Calculated properties

crystal, system, theory, remark, "reaction energy E_r for occupying the vacant O site from ½F₂ (charge state going from 0 to +1, electron chemical potential at the CBM, negative if downhill) [eV]", "reaction energy E_r for occupying the vacant O site from ½F₂ (charge state going from +2 to +1, electron chemical potential at the CBM, negative if downhill) [eV]"
F on O's site in amorphous InGaZnO4 of low density (5.53 g/cm³), mean over sites, HSE06 (relaxed in HSE06), a learned potential made the glass; not checked against measurements, -4.23, -4.60